Calculated properties

- tetragonal Ir2ZnGe in P4/mmm, no. 123: DFT-r2SCAN interband ε2 (0.5 eV) 29, interband ε2 (0.75 eV) 26, interband ε2 (1 eV) 24, interband ε2 (1.25 eV) 22, interband ε2 (1.5 eV) 21, interband ε2 (2 eV) 19
- orthorhombic Ti3Rh5 in Pbam, no. 55: DFT-r2SCAN interband ε2 (3 eV) 30, interband ε2 (5 eV) 11
- monoclinic YMg3Ir in P21/m, no. 11: DFT-r2SCAN interband ε2 (0.5 eV) 81, interband ε2 (0.75 eV) 56, interband ε2 (1 eV) 41, interband ε2 (1.25 eV) 29, interband ε2 (1.5 eV) 22, interband ε2 (2 eV) 15
- rhombohedral Zr6Ti12O in R-3m, no. 166: DFT-r2SCAN interband ε2 (0.5 eV) 67, interband ε2 (0.75 eV) 56, interband ε2 (1 eV) 44, interband ε2 (1.25 eV) 40, interband ε2 (1.5 eV) 33, interband ε2 (2 eV) 29
- CaLa2Pt2 in P4/mbm: DFT-r2SCAN interband ε2 (3 eV) 11, interband ε2 (5 eV) 7.4
- SrCaBi4 in Pm: r2SCAN+rVV10 interband ε2 (3 eV) 10, interband ε2 (5 eV) 5.3
- monoclinic MgCu5 in C2/m, no. 12: DFT-r2SCAN interband ε2 (3 eV) 7.0, interband ε2 (5 eV) 5.9
- orthorhombic LaGeSb in Cmcm, no. 63: r2SCAN+rVV10 interband ε2 (3 eV) 16, interband ε2 (5 eV) 8.7
- tetragonal Sr2AgAl7 in P-4m2, no. 115: DFT-r2SCAN interband ε2 (0.5 eV) 31, interband ε2 (0.75 eV) 39, interband ε2 (1 eV) 27, interband ε2 (1.25 eV) 25, interband ε2 (1.5 eV) 25, interband ε2 (2 eV) 28
- Hf2Ta2Pd in I4/mmm: DFT-r2SCAN interband ε2 (3 eV) 14, interband ε2 (5 eV) 11
- hexagonal SrPt6B2 in P6/mmm, no. 191: DFT-r2SCAN interband ε2 (3 eV) 12, interband ε2 (5 eV) 5.4
- monoclinic CaPt2Si3 in C2/m, no. 12: DFT-r2SCAN interband ε2 (3 eV) 12, interband ε2 (5 eV) 8.1